{"formula": "amorphous In-Ga-Zn oxide (In:Ga:Zn = 3:2:1)", "case": "Ga atom (bonded to 4 O; 2.57 Å from the defect) at interstitial H (charge -1; as a hydroxyl; nearest metals In at 2.4 Å, Zn at 2.4 Å, In at 2.5 Å, Ga at 2.6 Å and In at 3.1 Å)", "xc": "LAK on r2SCAN geometries", "remark": "such values missed their lab check; a learned potential made the glass; metals trap two of the electrons, and in HSE06 such forms are almost never as stable as charge +1", "⁷¹Ga QCC (C_Q) [MHz]": 13.7}
{"formula": "amorphous SiOₓ (x = 1.75) containing one interstitial In atom", "case": "charge state q = +1, electron chemical potential at midgap, average over the cells' most stable sites", "xc": "r2SCAN+rVV10 on r2SCAN geometries", "remark": "not checked against measurements; the glass is a bond-switching model", "formation energy in the In-rich limit (bulk In reference) [eV]": 1.03, "insertion energy relative to an isolated In atom [eV]": -1.62}
{"formula": "Pd2Al3 intermetallic", "sg": "P-3m1", "case": "cleavage along the (11-20) plane, Ni2Al3-type, both surfaces terminated by Pd and Al, cut at an interlayer spacing of 2.11 Å", "xc": "r²SCAN", "traction at a rigid opening displacement of 1.4 Å [GPa]": 12.0, "traction at a rigid opening displacement of 1.9 Å [GPa]": 6.17, "traction at a rigid opening displacement of 2.6 Å [GPa]": 1.96, "traction at a rigid opening displacement of 3.6 Å [GPa]": 0.43}
{"formula": "gas-phase silylation Ni(dmap)2 + SiH2Cl2 → Ni(SiHCl2)(dmap) + Hdmap", "case": "Hdmap: 1-dimethylamino-2-propanol, dmap: 1-dimethylamino-2-propoxide", "xc": "ωB97M-V//ωB97X-D3(BJ)", "remark": "not checked against measurements; a ground state's spin is unsure", "molar reaction enthalpy Δ_rH at T = 298 K [kJ/mol]": 121.6, "ΔG_rxn (100 °C, 1 bar) [kJ/mol]": 96.5, "ΔG_rxn (200 °C, 1 bar) [kJ/mol]": 90.5, "ΔG_rxn (300 °C, 1 bar) [kJ/mol]": 84.7, "ΔG_rxn (400 °C, 1 bar) [kJ/mol]": 79.1}
{"formula": "Bi_5 supported on β-Si3N4 (10-10) with 4.5 NH2 per nm² and 4.5 NH per nm²", "case": "putative global minimum, unreacted with the surface", "xc": "rev-vdW-DF2", "remark": "the same calculation in r2SCAN+rVV10 missed its lab check", "energy per atom to break the cluster up completely into isolated adatoms on the surface [eV]": 1.93, "energy required to detach a single atom from the cluster onto the bare surface as an isolated adatom [eV]": 1.30, "mean adsorption energy per atom relative to free atoms (positive = exothermic) [eV]": 2.26, "reaction energy for dissociation into adsorbed fragments of 3 and 2 atoms [eV]": 1.35}
{"formula": "monoclinic hafnium(IV) oxide", "sg": "P2_1/c", "case": "Ti–Y defect pair (TiHf–YHf), charge 0, spin 1/2, about C1 symmetry, nucleus: O with 3 Hf at 2.04 to 2.15 Å, 2.69 Å from the atom with the most spin", "xc": "r2SCAN on HSE06 geometries", "remark": "a lower, rearranged state exists", "eQV_zz/h at the ¹⁷O nucleus [MHz]": -0.43, "site spin magnetisation (Voronoi-cell integration) [electrons]": 0.043}
{"formula": "adsorbate-free rutile GeO2(110)", "case": "etch step (*O)GeCl4 → the surface without it + GeCl4(g) (GeCl4 leaving; once the site has reacted with 4 HCl), periodic slab with a lateral area of 1.07 nm²", "xc": "HSE06-D3(BJ)//r2SCAN+rVV10", "remark": "not checked against measurements; sensitive to the slab's thickness", "ΔE_rxn (to separated products) [eV]": 0.40}
{"formula": "amorphous In-Ga oxide (In:Ga = 1:5)", "case": "O atom (bonded to 3 Ga; 2.37 Å from the defect) at an O vacancy with one H 4.1 Å away (charge +1; as H on metal; the missing O was bonded to 3 Ga; the metals nearest to the vacant site are Ga at 2.2 Å, Ga at 2.6 Å, Ga at 2.9 Å, Ga at 3.1 Å and Ga at 3.1 Å)", "xc": "HSE06 on r2SCAN geometries", "remark": "such values missed their lab check; a learned potential made the glass", "¹⁷O quadrupole coupling C_Q (eQV_zz/h) [MHz]": 5.09}
{"formula": "CH3Br adsorbed on Si-terminated HfSi(210) (axes b < c < a)", "xc": "detailed balance with unit sticking on r2SCAN+rVV10//rev-vdW-DF2", "remark": "the same calculation in rev-vdW-DF2 missed its lab check on binding energies", "log10 of the desorption rate constant in s⁻¹ at 200 °C": 5.9, "log10 of the desorption rate constant in s⁻¹ at 300 °C": 7.5, "log10 of the desorption rate constant in s⁻¹ at 400 °C": 8.5}
{"formula": "mono-Br-terminated Si(111), one Br per top-layer Si", "case": "etch step (*Si)3SiBr + F(g) → Si-F-Si, with the radical bridging the two atoms whose bond has parted (F• breaking the Si-Si back bond), lateral cell area of 1.15 nm²", "xc": "r2SCAN+rVV10", "remark": "not checked against measurements; its electronic state is in doubt", "reaction energy from the separated reactants to the product [eV]": -2.32}
{"formula": "O vacancy near the interface of amorphous Al2O3 on single-layer MoS2", "case": "within a-Al2O3, 2.6 Å beyond interface 2, first shell of 3 Al", "xc": "HSE06+D3(BJ)", "remark": "one site in one model", "net spin magnetic moment in charge state +2 [μ_B]": 0.00, "minimum aluminum–aluminum separation across the vacancy in the +2 charge state [angstrom]": 3.01}
{"formula": "first transition state in the aqueous cleavage of the Hf-N bond of Hf(OH)3-NHHf(OH)3 (a cluster model of the oxidised surface of a nitride of Hf) by HF with H3O⁺", "case": "3 further explicit waters, etchant at 1 mol/L, its parts already together, a path on which the metal first binds the new group; at this point: Hf-F forms", "xc": "B3LYP-D4/C-PCM", "magnitude of the imaginary wavenumber [cm⁻¹]": 123, "∠(forming bond, bond to LG) [degrees]": 66}